## glassy silicon aluminum oxynitride (Al/(Si+Al) = 0.35, N/(N+O) = 0.54)
DFT (r2SCAN) results
remark: a learned potential made the glass
ε(0): 7.84